First-principles data

Within r2SCAN meta-GGA, a free-standing 1.91 nm thick (100) film of TiN (Fm-3m) (9 atomic layers, 300 K, current along [011]) (remark: not checked against measurements) is found to have a G_ball/W (ΔEF = -0.2 eV) of 26.9 G₀/nm, a G_ball/W (ΔEF = -0.1 eV) of 28.8 G₀/nm, a G_ball/W (ΔEF = +0.1 eV) of 30.3 G₀/nm and a G_ball/W (ΔEF = +0.2 eV) of 31.7 G₀/nm.